Computed values

[rev-vdW-DF2] Ti(CH3)Cl adsorbed on Al-terminated Al3Ti(110): shortest bond from adsorbate Ti to surface Ti = 2.60 Å, shortest bond from adsorbate Ti to surface Al = 2.72 Å, shortest bond from adsorbate C to surface Al = 2.22 Å, shortest bond from adsorbate Cl to surface Al = 2.52 Å, Ti-C bond length within the adsorbate = 2.14 Å, longest C-H bond length within the adsorbate = 1.12 Å
[rev-vdW-DF2] TiI on Al-terminated γ-TiAl(110): shortest bond from adsorbate Ti to surface Ti = 2.50 Å, shortest bond from adsorbate Ti to surface Al = 2.75 Å, shortest bond from adsorbate I to surface Al = 3.00 Å, Ti-I bond length within the adsorbate = 2.70 Å